First-principles data

PBEsol on HSE06 geometries predicts that an O vacancy (charge +2; 0.7 Å into the amorphous SiO2 from the interface; nearest its centre are O at 2.1 Å, O at 2.4 Å and Hf at 2.5 Å) in a stack of o-Hf$_{0.5}$Zr$_{0.5}$O$_2$(100) on a-SiO$_2$ (remark: atoms' shifts narrowly missed their lab check; one small model of the interface; the alloy is an ordered stand-in; atoms move off their sites) has an initial-state O 1s binding-energy shift caused by the defect (one atom 2.1 Å from the defect's centre) of 0.63 eV, an initial-state O 1s binding-energy shift caused by the defect (one atom 2.4 Å from the defect's centre) of 0.44 eV, an initial-state Hf 4f binding-energy shift caused by the defect (one atom 2.5 Å from the defect's centre) of 0.28 eV, an initial-state O 1s binding-energy shift caused by the defect (one atom 2.6 Å from the defect's centre) of 0.47 eV, an initial-state O 1s binding-energy shift caused by the defect (one atom 2.7 Å from the defect's centre) of 0.72 eV and an initial-state Si 2p binding-energy shift caused by the defect (one atom 2.9 Å from the defect's centre, the lower in value of 2 sorts there) of 0.54 eV.

r2SCAN+rVV10//rev-vdW-DF2 gives N$_2$H$_4$* → NH$_2$NH* + H* on Ir(111) precovered with 7.8 F/nm² (cell cross-section 1.03 nm^2) (remark: the same calculation in rev-vdW-DF2 missed its lab check on clean surfaces' barriers; the barrier may be too high, as the path starts above the reactants' lowest state; any barrier to entering the layer is left out) an energy of the transition state relative to the gas-phase reactant of -2.38 eV.

B2GP-PLYP-D3(BJ)//ωB97X-D3(BJ) gives the gas-phase EI fragmentation pathway AlF$_2$(NH$_2$) + e⁻ → [AlF$_2$]⁺ + NH$_2$ + 2e⁻ (remark: not checked against measurements) a thermochemical threshold energy at 0 K of 13.23 eV.

r2SCAN-D4//ωB97X-D3(BJ) gives the gas-phase dissociative electron attachment e⁻ + Mo(NtBu)H → MoH⁻ + NtBu (remark: not checked against measurements; a ground state's spin is unsure) a thermochemical threshold energy at 0 K of 3.58 eV.

GGA-PBEsol predicts that Zr-alloyed SrTiO$_3$ perovskite with 1 Zr on the Ti sublattice per 4 formula units (epitaxial (001) film, +1% in-plane biaxial strain, P1 symmetry, axes a$_{pc}$ ≤ b$_{pc}$) (remark: the same calculation in r2SCAN+rVV10 missed its lab check; for one orientation of the dopants; the cell is polar, so this may be a frozen ferroelectric's response; r2SCAN+rVV10 missed a lab check of how strain shifts anatase's soft mode; omits the quantum motion that keeps real SrTiO3 non-polar) has a soft-mode frequency along a of 155 cm-1, a soft-mode frequency along b of 52 cm-1, a soft-mode frequency along c of 150 cm-1, a soft-mode share of the ionic permittivity along a of 0.14, a soft-mode share of the ionic permittivity along b of 0.15 and a soft-mode share of the ionic permittivity along c of 0.10.

HSE gives an interstitial H defect in the near-interface region of a HfO$_2$/SiO$_2$/Si$_{0.5}$Ge$_{0.5}$(001) stack with the Si$_{0.5}$Ge$_{0.5}$ strained to match Si (3.0 Å into the amorphous SiO2 from interface 2, the first interface of SiO2 with HfO2, bonded to 1 O at charge +1, bonded to 1 Si at charge -1) (remark: one site in one model; one charge is only metastable; a lower state of another sort isn't counted; this method missed its lab check) a transition level above valence band of Si0.5Ge0.5 (+1/-1) of -0.36 eV, a transition level below conduction band of Si0.5Ge0.5 (+1/-1) of 1.09 eV, a transition level above valence band of amorphous SiO2 (+1/-1) of 3.88 eV, a transition level below conduction band of amorphous SiO2 (+1/-1) of 3.59 eV, a transition level above valence band of amorphous HfO2 (+1/-1) of 3.35 eV and a transition level below conduction band of amorphous HfO2 (+1/-1) of 2.20 eV.

a collision-limit estimate on ωB97M(2)//PBE0-D3(BJ) gives the gas-phase reaction TaF2 → TaF + F (remark: not checked against measurements; a ground state's spin is unsure; spin-orbit coupling is treated only roughly) a log10 of an upper bound on the high-pressure rate constant in s⁻¹ (200 °C) of -56.4, a log10 of an upper bound on the high-pressure rate constant in s⁻¹ (300 °C) of -43.7 and a log10 of an upper bound on the high-pressure rate constant in s⁻¹ (400 °C) of -34.9.

transition-state theory with Eckart tunneling on ωB97M-V//ωB97X-D3(BJ) gives the gas-phase silylation Ru(Me-amd)2(CO)2 + Si2H6 → Ru(Me-amd)(SiH3)(CO)2 + SiH3N(C(CH3)(NCH3))(CH3) (Me-amd: N,N'-dimethylacetamidinate) (remark: not checked against measurements) a log10 of the rate constant in cm³ molecule⁻¹ s⁻¹ (100 °C, high-pressure limit) of -31.2, a log10 of the rate constant in cm³ molecule⁻¹ s⁻¹ (200 °C, high-pressure limit) of -28.0, a log10 of the rate constant in cm³ molecule⁻¹ s⁻¹ (300 °C, high-pressure limit) of -25.9 and a log10 of the rate constant in cm³ molecule⁻¹ s⁻¹ (400 °C, high-pressure limit) of -24.4.